We ran GGA-PBE on HfAs (P6₃/mmc) and found that its magnetic moment per atom is 0.00 μB/atom.
We ran r²SCAN+U on VTcBr4Cl2 (C2) and found that its magnetic moment per atom is 0.00 μB/atom.